Computed values

According to PBEsol on HSE06 geometries, Au on Al's site in wurtzite AlN (P63mc) (charge +1, spin 3/2, about C3v symmetry, nucleus: N with 3 Al at 1.89 to 1.91 Å and 1 Au at 2.11 Å, 2.11 Å from the atom with the most spin, mean of 3 alike) has a ¹⁴N Fermi contact hyperfine constant of 4.35 MHz, a ¹⁴N anisotropic hyperfine constant b (A∥ = a + 2b) of 4.72 MHz, a ¹⁴N quadrupole coupling constant e²qQ/h of 3.62 MHz and a spin density integrated over the atom's Voronoi cell of 0.410 electrons.